Computed values

At the r²SCAN level, the (111) face of Au1 Cu4 Th1 [F4̄3m] (remark: on the Au side of (111), C next to Th, H to Cu and Th) shows an energy of CH4's fragments side by side in r2SCAN of 0.74 eV.
According to RPBE, the (211) surface of Mg4Rh7Sb6 [Im-3m] has an adsorption energy of H by RPBE of -0.35 eV.
According to HSE06, Hf1 Li6 Mg1 O6 [R3] has a calculated least direct gap of 6.85 eV and a calculated band gap with spin-orbit coupling of 6.83 eV.
According to HSE06, K2 Ni1 O4 Zn1 [P2/c] has a calculated least direct gap of 2.56 eV.
At the r2SCAN+rVV10 level, Mg14Sb9 [R-3m] shows a net moment of 0.00 μB per atom.
According to r2SCAN+rVV10, Cs3 Li3 Rb1 Te3 [P4/nmm] has a bulk modulus of 11 GPa.
According to r²SCAN, Ac3AlTe6 [P21212] has a volume of 35.8 Å³ per atom.
According to r2SCAN+rVV10, Br1 Ge4 Y3 [Pmmn] has a volume of 22.3 Å³ per atom.
At the r²SCAN level, Ni25 Pr4 [P6₃/mmc] shows an energy of formation of -0.14 eV per atom.
At the r²SCAN level, Dy1 Na2 O6 Re1 [P2₁/c] shows a shear modulus of 65 GPa and a Young's modulus of 159 GPa.
At the r²SCAN level, Al10 Mg1 O16 [R3m] shows a density of 3.64 g/cm³, an energy above competing phases of 29 meV/atom and a cohesive energy of 6.34 eV/atom.
At the r2SCAN+rVV10, with faces that a learned potential relaxed and DFT didn't level, Ag1 La5 S8 [I4̄] shows a formation energy of a 5 nm particle, from slabs that a learned potential relaxed and DFT didn't of -2.102 eV per atom.
According to a fit to the RPA's screening (on r2SCAN's bands), Sr₃SiO₅ (tristrontium silicate) [I4/mcm] has an inverse range of the screening of 1.43 Å⁻¹.
At the r²SCAN level, In1 Ir1 Sb1 [F4̄3m] shows a calculated band gap of 0.00 eV.
According to r²SCAN, In1 Mg1 Pd1 [F4̄3m] has a net moment of 0.00 μB per atom.
At the r²SCAN level, Ge8 Pt7 Sc16 [P1] shows a density of 7.26 g/cm³, an energy above competing phases of 58 meV/atom, a cohesive energy of 5.42 eV/atom and a states at Fermi level of 0.46 per eV per atom.
According to r2SCAN+rVV10, Ba3 Li4 N6 Si2 [C2/m] has an energy of formation of -1.03 eV per atom.
At the r2SCAN+U ΔSCF, scaled to measurement level, Gd3 H8 Lu4 O8 Sc1 [P4̄m2] shows an estimated energy of Ce³⁺'s lowest 4f-5d absorption of 1.92 eV.
According to r²SCAN, Ca2 O4 Ti1 [P2₁/c] has a density of 3.37 g/cm³, an energy above competing phases of 54 meV/atom and a cohesive energy of 6.22 eV/atom.
According to RPA, on RPBE's structures, the (100) surface of HfTiN [Cmmm] has an adsorption energy of CO in the RPA of -2.05 eV.
At the r²SCAN level, the (111̄) face of Al1 As2 Cs1 Se5 [P1] shows a surface energy of 0.27 J/m².
At the r2SCAN+U+rVV10 level, Mo1 O6 Ta1 Th1 [P2₁/c] shows a largest atomic moment of 1.66 μB, a magnetisation of 0.00 T and a lead of parallel spins over the best other order of -3.7 meV per magnetic atom.
According to r²SCAN, the (001) face of Ru2 Sn1 Ta2 Te1 [I4̄2d] has a surface energy of 2.20 J/m².
At the HSE06 level, Ag3 S4 V1 [P4̄3m] shows a calculated least direct gap of 1.94 eV and a calculated band gap with spin-orbit coupling of 1.71 eV.
At the r²SCAN level, Ba2C7O [C2/m] shows a volume of 16.0 Å³ per atom.
According to r²SCAN, the (110) face of O6 Sr1 Y4 [Cmcm] (remark: perhaps lowered by a distortion) has a surface energy of 0.80 J/m².
At the r²SCAN level, the (103) face of Li4 S5 Zn3 [I4̄m2] (remark: may be polar) shows a surface energy of 0.57 J/m².
At the r²SCAN level, the (110) surface of Ta2WN5 [C2/m] shows a work function of 3.86 eV.
According to r²SCAN, Ga3F8 [I4/mmm] has a density of 3.14 g/cm³, an energy above competing phases of 39 meV/atom and a cohesive energy of 4.15 eV/atom.
According to r²SCAN, the (100) face of Mo2 Ni3 Pd3 W1 [Pbcm] (no spin) has a surface energy of 2.15 J/m².
At the PBEsol level, C4 Hf2 O3 Zr4 [P2₁/m] shows a bulk modulus of 220 GPa.
At the PBEsol level, Au1 Sn2 Zr6 [P6̄2m] shows a calculated band gap of 0.00 eV.